Calculated properties

r2SCAN+rVV10//rev-vdW-DF2 predicts that SiCl4* → SiCl3* + Cl* on Si-terminated Mo3Si(110) with 5.9 Si/nm² preadsorbed (cell cross-section 1.35 nm^2) (remark: the same calculation in rev-vdW-DF2 missed its lab check on clean surfaces' barriers; the clean surface's value is doubtful; it binds differently on the clean surface) has an E_TS(covered) − E_TS(clean), both relative to the gas phase of 0.91 eV. HISS predicts that an N vacancy near the interface of Si3N4 on polar GaN surfaces (6.0 Å inside GaN from its N-polar (000-1) interface with Si3N4 (interface 2), bonded to 4 Ga) (remark: one site in one model; the same calculation in HSE06 missed its lab check) has a Hubbard U of the defect level, U_eff, with q = +2 as the middle charge state of -0.04 eV, a Hubbard U of the defect level, U_eff, with q = +1 as the middle charge state of 2.64 eV and a Hubbard U of the defect level, U_eff, with q = 0 as the middle charge state of 0.09 eV. DD-r2SCAN gives a phosphorus substitutional on oxygen in cassiterite (SnO2) (μ_tot(q = +7) = 0 μB, μ_tot(q = +6) = 1 μB, q = +6 in a metastable atomic configuration) (remark: it has rearranged away from the named sites; one charge is never the lowest (negative U); an unsure charge correction; such values missed their lab check) an E_abs for electron photoemission to the conduction band from q = +6 (vertical) of 3.08 eV and a photon energy of vertical emission on hole capture at charge +6, if radiative of 0.91 eV. r2SCAN + harmonic transition-state theory predicts that a regular O atom near the interface of Al2O3 on cation-terminated In0.5Ga0.5As(001) (1.0 Å into the amorphous Al2O3 from interface 1, the upper cation-terminated (001) face of In0.5Ga0.5As against Al2O3, total charge +1, reaction: H in a bond of the channel → H on the interface's O) (remark: one path at one site in one model; only H's modes are counted, with one too many at the saddle; no tunnelling; not checked against measurements) has a forward H/D kinetic isotope effect at 125 °C of 1.6, a forward H/D kinetic isotope effect at 400 °C of 1.3, a hydrogen-to-deuterium isotope effect on the backward reaction rate at 125 °C of 3.7 and a hydrogen-to-deuterium isotope effect on the backward reaction rate at 400 °C of 1.9.